Calculations on KBiHgBr6 (P312) with r²SCAN+rVV10 yield a formation enthalpy of -0.97 eV/atom.

With r2SCAN, we obtain for CaBiVO5 (P21/c) a formation enthalpy of -2.50 eV/atom.

With r²SCAN+U, we obtain for PbCo2F8 (lead cobalt fluoride) (I-42m, #121) a formation enthalpy of -2.24 eV/atom.

With r2SCAN, we obtain for the Ba-Pd-Pt-Au compound Ba6PdPt2Au (R3, #146) a formation enthalpy of -0.66 eV/atom.